Calculated properties

When a tantalum interstitial defect in 4H-SiC in P6_3mc (overall spin moment 0 μB when the defect charge is +3, 1 μB when it is +2) is calculated with HSE06 + one-dimensional multiphonon theory (remark: from an extrapolated curve; other routes probably dominate; such values missed their lab check badly, and real capture can be far faster), the direct multiphonon capture cross-section at 300 K (electron capture at charge +3) is 1.2e-22 cm², the direct multiphonon capture cross-section at 150 K (electron capture at charge +3) is 3e-23 cm², the direct multiphonon capture cross-section at 450 K (electron capture at charge +3) is 7.1e-22 cm², the direct multiphonon capture coefficient at 300 K (electron capture at charge +3) is 2.3e-15 cm³/s and the activation energy of the capture cross-section near 300 K (electron capture at charge +3) is 0.09 eV.

We ran HSE06 on r2SCAN geometries on an O atom (bonded to 1 In, 1 Ga and 1 Zn; 3.12 Å from the defect) at an O vacancy holding one H (charge -1; as H on metal; the missing O was bonded to 1 In and 2 Ga; nearest metals Ga at 1.7 Å, Ga at 1.8 Å, In at 2.5 Å, Ga at 3.4 Å and Zn at 3.4 Å) in a-InGaZnO4 cooled at a rate of 270 × 10¹² K/s (remark: such values missed their lab check; a learned potential made the glass; metals trap two of the electrons, and in HSE06 such forms are almost never as stable as charge +1; includes a lasting rearrangement of the glass) and found that its quadrupole coupling C_Q of ¹⁷O is 4.73 MHz.